DFT-PBEsol run on rhombohedral BaCN2 (barium carbodiimide) [No. 166] finished: crystallographic density Dx = 3.70 g cm⁻³ [measured: BaCN2 (orthorhombic, Pn21a or Pnma): density = 3.11 g/cm³ (single crystal, X-ray density, X-ray diffraction)]
r2SCAN+rVV10 run on CsAsO2 [C2/m] finished: crystallographic density Dx = 4.04 g cm⁻³, energy relative to the most stable decomposition products = 53 meV per atom, atomisation energy per atom = 4.00 eV atom⁻¹
r2SCAN+rVV10 run on hexagonal RbAu (rubidium auride) [No. 194] finished: crystallographic density Dx = 6.54 g cm⁻³, atomisation energy per atom = 2.58 eV atom⁻¹, density of states at the Fermi level = 0.413 per eV per atom [measured: RbAu (CsCl type, Pm-3m): density = 6.78 g/cm³]
r2SCAN+rVV10 run on MgB [P63/mmc] finished: crystallographic density Dx = 2.32 g cm⁻³, energy relative to the most stable decomposition products = 14 meV per atom, atomisation energy per atom = 4.18 eV atom⁻¹, density of states at the Fermi level = 0.23 per eV per atom
DFT (r2SCAN) run on tetragonal MoBaN2 [No. 129] finished: crystallographic density Dx = 6.56 g cm⁻³, energy relative to the most stable decomposition products = 243 meV per atom, atomisation energy per atom = 4.98 eV atom⁻¹, density of states at the Fermi level = 0.52 per eV per atom
DFT (r2SCAN) run on rhombohedral GaTlO2 [No. 155] finished: crystallographic density Dx = 8.13 g cm⁻³, energy relative to the most stable decomposition products = -17 meV per atom, atomisation energy per atom = 4.22 eV atom⁻¹
DFT (r2SCAN) run on tetragonal PdLi2Ge2 [No. 141] finished: crystallographic density Dx = 5.57 g cm⁻³, energy relative to the most stable decomposition products = 26 meV per atom, atomisation energy per atom = 3.44 eV atom⁻¹, density of states at the Fermi level = 0.31 per eV per atom
DFT-PBEsol run on orthorhombic Al3GaSc [No. 65] finished: crystallographic density Dx = 3.89 g cm⁻³, density of states at the Fermi level = 0.31 per eV per atom